{"compound": "sulfur in 2-micron silicon with a doping level of 1.2E15/cm³", "method": "VASP (PBE, one k-point)", "energy of the first level measured from the valence-band edge [eV]": 0.350, "E_CBM − E(last level) [eV]": 0.451, "log10 dark current [A/cm²]": -16.8}
{"compound": "Te–Ga in 8 µm of silicon, doped to 3e14 cm⁻³", "method": "PBE plus HSE06's difference at one k-point, with HSE06 band edges", "energy of the first level measured from the valence-band edge [eV]": 1.00, "E_CBM − E(last level) [eV]": 0.154}
{"compound": "Te–Sn in 15 µm of silicon, doped to 1e16 cm⁻³", "method": "PBE plus HSE06's difference at one k-point, with HSE06 band edges", "energy of the first level measured from the valence-band edge [eV]": 0.672, "E_CBM − E(last level) [eV]": 0.193}